First-principles data

With r²SCAN with spin–orbit coupling, we obtain for orthorhombic Cs2LiCaBr5 (No. 36) a VB spin splitting of 0.00 meV and a CB spin splitting of 0.00 meV.